Q: What does rev-vdW-DF2 on r²SCAN+rVV10 geometries give for one Ga atom on defect-free freestanding single-layer 1H-MoTe$_{2}$ (remark: not checked against measurements)?
A: The permeation barrier across the sheet, referenced to the landing site is 2.24 eV.

Task: estimate the PBEsol result for brookite TiO2 with 2 Sr for Ti and 2 O vacancies in 8 formula units (lowest arrangement found, stress-free) (remark: the same calculation in r2SCAN+rVV10 missed its lab check; the rutile cell is probably only metastable; the rutile cell is partly reconstructed; functionals give different forms of the rutile cell; the brookite cell is probably only metastable; the brookite cell is partly reconstructed; these methods wrongly put other TiO2 phases below rutile; the brookite cell's phonons weren't tested).
Answer: ΔE vs. rutile -110.3 meV per formula unit

Task: estimate the binary-encounter-Bethe (BEB) theory on Hartree-Fock orbitals with an ωB97M-V threshold result for gaseous Al(O)H (name: hydridooxoaluminium) (remark: not checked against measurements).
Answer: maximum of the total ionization cross section σ$_{ion}$(E) for electron collisions 5.50 Å² and peak position of the electron-impact ionization cross section 69 eV

Task: estimate the r²SCAN+rVV10 result for the reaction Si-CH3 + H2 → Si-H + CH4 of one molecule with one Si-CH3 bond in porous organosilica glass (SiCOH) with Me/Si = 2/3 (simulation cell: Si$_{27}$C$_{18}$O$_{45}$H$_{54}$) (at one 1.83 Å bond picked for a low product, with the attacked Si bonded to 3 O and 1 C, and the leaving C to 3 H and 1 Si at angles of 110°, 110° and 111° to the bond, with the molecule beside it, before it reacts) (remark: the glass is a bond-switching model).
Answer: net Bader charge of the silicon atom under attack 3.16 e, Bader charge of the leaving carbon -0.76 e, Bader charge on the attacking H atom of the molecule -0.02 e and Bader charge of the transferred hydrogen 0.02 e

Task: estimate the PBEsol result for the Σ29 symmetric tilt GB with boundary plane (423) and rotation axis [11-2] in face-centred cubic Ag (remark: not checked against measurements).
Answer: ideal work of separation 1.65 J/m²

Task: estimate the PBE0-D3(BJ)//ωB97X-D3(BJ) result for the process BH$_{2}$(OH$_{2}$)(g) + e⁻ → BH(OH$_{2}$)(g) + H⁺(g) + 2e⁻ (remark: not checked against measurements; a structure keeps a stray imaginary mode; the neutral has a lower form).
Answer: thermochemical threshold at 0 K 17.54 eV

Task: estimate the DD-PBE0 result for N on O's site in amorphous Ga-Zn oxide (Ga:Zn = 2:1) (at an O site originally bonded to Ga at 1.84 Å, Ga at 1.86 Å, Ga at 1.89 Å) (remark: a learned potential made the glass; not checked against measurements, and a related check on crystals missed; one site in one model).
Answer: E$_{CBM}$ - E(+1/−1) 1.81 eV and E(+1/−1) - E$_{VBM}$ 2.36 eV

Q: What does transition-state theory on r²SCAN+rVV10 give for MoOCl4 adsorbed on a full inhibitor layer of butanal (bound by butanal → C4H7O* + ½ H2; 5.9 per nm²) on bare Mo(110) (1.54 nm² cell) (remark: not checked against measurements; each molecule is taken to wait as the bound ion; the adsorbed precursor is ionized, so this holds only at about one per cell; with estimated vibrations)?
A: The Arrhenius E$_{a}$ for molecular desorption at 400 °C is 1.95 eV, the log10 of the pre-exponential factor for molecular desorption in s⁻¹ at 400 °C is 16.6, the decadic logarithm of the molecular desorption rate constant in s⁻¹ at 250 °C is -2.2, the decadic logarithm of the molecular desorption rate constant in s⁻¹ at 400 °C is 2.0 and the decadic logarithm of the molecular desorption rate constant in s⁻¹ at 550 °C is 4.6.